{"compound": "diamond cubic Si", "space_group": "Fd-3m", "system": "interstitial Nb, charge +2, spin 3/2, about Td symmetry, nucleus: Nb with 10 Si at 2.49 to 2.79 Å, part of the defect and with the most spin", "method": "DD-PBE0 on HSE06 geometries", "remark": "sensitive to the k-mesh", "net spin within the atom's Voronoi cell [electrons]": 1.022}
{"compound": "monoclinic HfO2", "space_group": "P21/c, monoclinic", "system": "complex formed by an O monovacancy and a H interstitial defect, charge -2, spin 1/2, on the O site with 4 Hf at a mean 2.20 Å, about C1 symmetry, nucleus: Hf with 6 O at 2.09 to 2.27 Å, with the most spin", "method": "hybrid DFT (HSE06)", "net spin within the atom's Voronoi cell [electrons]": 0.246, "PAW-sphere s spin population of the atom [electrons]": 0.001, "spin-up minus spin-down p occupation in the atom's PAW sphere [electrons]": 0.003, "Nd↑ − Nd↓ in the atom's PAW sphere [electrons]": 0.176}
{"compound": "low quartz (SiO2)", "system": "complex formed by a N dopant on an O site and a Cu interstitial defect, charge -1, spin 1/2, about C1 symmetry, nucleus: Si with 4 O at 1.65 to 1.74 Å and 1 Cu at 2.31 Å, 2.31 Å from the atom with the most spin", "method": "r2SCAN on HSE06 geometries", "remark": "this charge is never the stable one", "net spin within the atom's Voronoi cell [electrons]": 0.233}
{"compound": "MgO", "space_group": "Fm-3m", "system": "C on O's site, charge +3, spin 1/2, about Cs symmetry, nucleus: Mg with 5 O at 1.96 to 2.15 Å and 1 C at 2.19 Å, 2.19 Å from the atom with the most spin, mean of 2 alike", "method": "DD-PBE0 on HSE06 geometries", "remark": "this charge is never the stable one", "net spin within the atom's Voronoi cell [electrons]": 0.011}
{"compound": "β-Si3N4", "system": "nitrogen–silicon divacancy, charge 0, spin 1/2, on the N site with 3 Si at a mean 1.73 Å, about Cs symmetry, nucleus: Si with 4 N at 1.71 to 1.75 Å, 1.71 Å from the atom with the most spin, mean of 2 alike", "method": "hybrid DFT (HSE06)", "net spin within the atom's Voronoi cell [electrons]": 0.004, "PAW-sphere s spin population of the atom [electrons]": -0.003, "spin-up minus spin-down p occupation in the atom's PAW sphere [electrons]": -0.006, "Nd↑ − Nd↓ in the atom's PAW sphere [electrons]": 0.008}
{"compound": "HfZrO4", "space_group": "Pc", "system": "N on O's site, polar orthorhombic phase, Hf and Zr in alternate (001) planes, charge 0, spin 1/2, on the O site with 2 Hf and 1 Zr at a mean 2.11 Å, about C1 symmetry, nucleus: Hf with 6 O at 2.04 to 2.24 Å and 1 N at 2.18 Å, 2.18 Å from the atom with the most spin", "method": "r2SCAN on HSE06 geometries", "remark": "this charge is never the stable one", "net spin within the atom's Voronoi cell [electrons]": -0.007}
{"compound": "4H-SiC", "system": "Si monovacancy, 4H polytype, charge -1, spin 3/2, on the hexagonal site of Si, about C3v symmetry, nucleus: Si with 4 C at 1.89 Å, 4.66 Å from the atom with the most spin, mean of 3 alike", "method": "DD-PBE0 on HSE06 geometries", "net spin within the atom's Voronoi cell [electrons]": 0.005}
{"compound": "sinoite (Si2N2O)", "system": "complex formed by a F dopant on an O site and a N monovacancy, charge -1, spin 1/2, about C1 symmetry, nucleus: Si with 3 N at 1.75 to 1.77 Å and 1 Si at 2.51 Å, 2.51 Å from the atom with the most spin", "method": "PBEsol on HSE06 geometries", "net spin within the atom's Voronoi cell [electrons]": 0.172}
{"compound": "InGaZnO4", "space_group": "P2/m, monoclinic", "system": "Sb dopant on a Ga site, Ga and Zn ordered in rows, charge +1, spin 1/2, about Cs symmetry, nucleus: Ga with 5 O at 1.85 to 2.24 Å, 3.43 Å from the atom with the most spin, mean of 2 alike", "method": "DD-PBE0 on HSE06 geometries", "remark": "this charge is never the stable one", "net spin within the atom's Voronoi cell [electrons]": 0.014}
{"compound": "cubic GaP", "system": "gallium–phosphorus divacancy, charge -1, spin 1/2, about Cs symmetry, nucleus: P with 4 Ga at 2.36 to 2.37 Å, 5.84 Å from the atom with the most spin, mean of 2 alike", "method": "hybrid DFT (HSE06)", "remark": "this charge is never the stable one", "net spin within the atom's Voronoi cell [electrons]": 0.008, "PAW-sphere s spin population of the atom [electrons]": 0.001, "spin-up minus spin-down p occupation in the atom's PAW sphere [electrons]": 0.004}
{"compound": "HfSiO4", "space_group": "I41/amd", "system": "N on O's site, charge +3, spin 1, about C1 symmetry, nucleus: Si with 4 O at 1.58 to 1.77 Å, 2.4 Å from the atom with the most spin", "method": "DD-PBE0 on HSE06 geometries", "remark": "this charge is never the stable one; a lower, rearranged state exists", "net spin within the atom's Voronoi cell [electrons]": 0.018}
{"compound": "zinc-blende SiGe", "space_group": "F-43m", "system": "vacancy of Si, an ordered alloy, charge -3, spin 1/2, about C2v symmetry, nucleus: Si with 4 Ge at 2.40 to 2.44 Å, 4.47 Å from the atom with the most spin, mean of 4 alike", "method": "hybrid DFT (HSE06)", "net spin within the atom's Voronoi cell [electrons]": 0.010, "PAW-sphere s spin population of the atom [electrons]": 0.001, "spin-up minus spin-down p occupation in the atom's PAW sphere [electrons]": 0.004}
{"compound": "monoclinic ZrO2", "space_group": "P21/c", "system": "interstitial F next to interstitial H, charge -1, spin 1/2, about C1 symmetry, nucleus: Zr with 7 O at 2.06 to 2.28 Å, 3.34 Å from the atom with the most spin", "method": "hybrid DFT (HSE06)", "remark": "this charge is never the stable one", "net spin within the atom's Voronoi cell [electrons]": 0.035, "PAW-sphere s spin population of the atom [electrons]": 0.003, "Nd↑ − Nd↓ in the atom's PAW sphere [electrons]": 0.023}